DFT results

α-tin monoxide (P4/nmm), Mo interstitial (Mo_i), with the pure elements as reservoirs
functional: DFT-HSE06
remark: an unsure finite-size correction; a lower state may be missing; a hybrid suits this metal reservoir poorly; not checked against measurements
defect formation energy at mid-gap: 3.83 eV
lowest-formation-energy charge state at midgap: 1 e
charge-state +2 formation energy (EF at the VB maximum): 3.62 eV
charge-state +1 formation energy (EF at the VB maximum): 3.65 eV
charge-state 0 formation energy (EF at the VB maximum): 3.95 eV

zirconia (Pca21), B at the Zr position (B_Zr), with the pure elements as reservoirs
functional: DFT-HSE06
remark: a hybrid suits this metal reservoir poorly; not checked against measurements
defect formation energy at mid-gap: 5.42 eV
lowest-formation-energy charge state at midgap: -1 e
charge-state +3 formation energy (EF at the VB maximum): 4.04 eV
charge-state +2 formation energy (EF at the VB maximum): 4.68 eV
charge-state +1 formation energy (EF at the VB maximum): 5.61 eV
charge-state -1 formation energy (EF at the VB maximum): 8.18 eV